ωB97M-V/SMD//B3LYP-D4 gives the second transition state in the aqueous oxidation of the In-P bond of In(OH)2(H2O)-PH2 (a cluster model of InP) by H2O2 (3 further explicit waters, etchant at 1 mol/L, multistep oxidation; at this point: 2 H transfers) an In-P Wiberg bond order (bond to the leaving group) of 0.67, an intrinsic atomic orbital (IAO) charge on the In center of 1.43 e and an IAO charge on the leaving P of 0.82 e.

ωB97M-V/SMD//B3LYP-D4 predicts that the second transition state (TS2) on the pathway in which OH⁻ attacks InCl2(H2O)-PH2 (a cluster representing InP) in water and breaks its In–P bond (3 further explicit waters, etchant at 1 mol/L, hydrolysis; at this point: In-P breaks) has an In-P Wiberg bond order (bond to the leaving group) of 0.18, an intrinsic atomic orbital (IAO) charge on the In center of 1.27 e and an IAO charge on the leaving P of 0.11 e.

ωB97M-V/SMD//B3LYP-D4 predicts that the second transition state in the aqueous cleavage of the In-P bond of In(OH)2(H2O)-PH2 (a cluster model of InP) by acetic acid (3 further explicit waters, etchant at 1 mol/L, a path on which the metal first binds the new group; at this point: 3 H transfers) has an In-P Wiberg bond order (bond to the leaving group) of 0.75, an intrinsic atomic orbital (IAO) charge on the In center of 1.39 e and an IAO charge on the leaving P of -0.02 e.